Calculated properties

crystal & system & functional & remark & C_Q(⁵⁵Mn) [MHz] \\
\hline
wurtzite GaN & Mn–Be complex (Mn_{Ga}–Be_{i}), charge +2, spin 2, about Cs symmetry, nucleus: Mn with 4 N at 1.93 to 2.21 Å, part of the defect and with the most spin & r2SCAN on HSE06 geometries & not checked against measurements & 71.6 \\